DFT results

* beta-gallium(III) oxide, Hg at the Ga position, charge +1, spin 1, on the Ga site with 6 O at a mean 2.00 Å, about Cs symmetry: HSE06 total spin-up minus spin-down population of the Ga atoms -0.01 electrons, total spin-up minus spin-down population of the Hg atoms 0.41 electrons, total spin-up minus spin-down population of the O atoms 1.60 electrons